First-principles data

r2SCAN+rVV10 gives the reaction Si-C + HCl → Si-Cl + H-C of one molecule with one Si-C bond in a-SiC:H (42 at.% H, Si40C44H60) (one representative bond (d = 1.92 Å), attacked Si with 4 C neighbours, leaving C with 2 H and 2 Si neighbours at 103°, 109°, 120° to the bond, pre-reaction complex) (remark: the glass is a bond-switching model) a d(Si–C) between the attacked and leaving atoms of 1.96 Å, an internuclear distance r between the attacked silicon and the chlorine of the attacking molecule of 3.51 Å, an interatomic distance between the reacting molecule's Cl and the migrating H of 1.30 Å and a separation between the departing carbon and the hydrogen being transferred of 1.88 Å. r2SCAN+rVV10 gives the reaction Si-C + CH3OH → Si-OCH3 + H-C of one molecule with one Si-C bond in amorphous silicon oxycarbide with 9% C and no H (modelled as Si42C10O64) (at one 1.93 Å bond picked as typical, with the attacked Si bonded to 2 O and 2 C, and the leaving C to 4 Si at angles of 109°, 113° and 117° to the bond, in the product) (remark: the glass is a bond-switching model; other bonds change too) a d(Si–C) between the attacked and leaving atoms of 3.84 Å, an internuclear distance r between the attacked silicon and the oxygen of the attacking molecule of 1.89 Å, an interatomic distance between the reacting molecule's O and the migrating H of 4.32 Å and a separation between the departing carbon and the hydrogen being transferred of 1.10 Å.